Simulation summary

tetragonal MgAl2GeN4 [I-42m] was studied in r2SCAN meta-GGA, where its temperature derivative of the valence band maximum energy at 300 K without thermal expansion equals 0.29 meV/K, its ZPR_v at fixed lattice constants equals 215 meV and its fixed-lattice ΔE_VBM(300 K) equals 258 meV.
monoclinic CaHfSi2O7 [C2] was studied in HSE06 hybrid DFT, where its clamped-ion dielectric permittivity ε(∞) equals 2.99, its n equals 1.73, its birefringence equals 0.040, its normal-incidence reflectance below the band gap equals 0.071 and its electronic part of the polarisability (αel) equals 12.9 Å³ per formula unit.
Within r2SCAN meta-GGA, trigonal HgAs2O6 [P-31m] is found to have a vibrational Helmholtz energy A_vib at 50 K of 76 meV/atom, a vibrational Helmholtz energy A_vib at 100 K of 75 meV/atom, a vibrational Helmholtz energy A_vib at 200 K of 66 meV/atom, a vibrational Helmholtz energy A_vib at 298 K of 51 meV/atom, a vibrational Helmholtz energy A_vib at 600 K of -29 meV/atom and a vibrational Helmholtz energy A_vib at 1000 K of -189 meV/atom.
Within r2SCAN meta-GGA, β2-Na2ThF6 is found to have an rms vibrational amplitude of sodium along a single axis at T = 0 K of 0.075 Å, an rms vibrational amplitude of thorium along a single axis at T = 0 K of 0.030 Å and an rms vibrational amplitude of fluorine along a single axis at T = 0 K of 0.066 Å.